DFT results

1. La2W2O9 (P-1), (100) surface plane: the study of adsorption in HSE06 (starting from r2SCAN's structures) HSE06 adsorption energy of OH 2.46 eV
2. TaVO5 (P4/n), (001) surface plane: the study of adsorption in HSE06 (starting from r2SCAN's structures) HSE06 adsorption energy of OH 2.58 eV
3. InAlO3 (R-3), (0001) surface plane, slab: large: the study of adsorption in HSE06 (starting from r2SCAN's structures) HSE06 adsorption energy of OH 1.78 eV
4. ZrPt2 (Pnma), (001) surface plane: the study of adsorption in HSE06 (starting from r2SCAN's structures) HSE06 adsorption energy of OH -1.82 eV
5. Sn5Ta4O15 (P-3m1), (0001) surface plane, slab: large: the study of adsorption in HSE06 (starting from r2SCAN's structures) HSE06 adsorption energy of OH 1.60 eV
6. rhombohedral lanthanum aluminum oxide, (10-14) surface plane, slab: large: the study of adsorption in HSE06 (starting from r2SCAN's structures) HSE06 adsorption energy of OH 1.29 eV
7. Mg5Ga6O14 (Cmc21), (110) surface, slab: large: the study of adsorption in HSE06 (starting from r2SCAN's structures) HSE06 adsorption energy of OH 0.19 eV
8. ZnNiMnO4 (P4122), (110) surface plane, slab: large: the study of adsorption in HSE06 (starting from r2SCAN's structures) HSE06 adsorption energy of OH 0.98 eV
9. BeAl2O4 (Pnma), (100) surface, slab: large: the study of adsorption in HSE06 (starting from r2SCAN's structures) HSE06 adsorption energy of OH 0.82 eV
10. niobia (Pmmn), (001) surface plane, slab: large: the study of adsorption in HSE06 (starting from r2SCAN's structures) HSE06 adsorption energy of OH 2.32 eV
11. ZrRh2 (Pnma), (013) surface plane: the study of adsorption in HSE06 (starting from r2SCAN's structures) HSE06 adsorption energy of OH -1.28 eV
12. α-iron sesquioxide (R-3c), (01-12) surface plane, slab: large: the study of adsorption in HSE06 (starting from r2SCAN's structures) HSE06 adsorption energy of OH 1.81 eV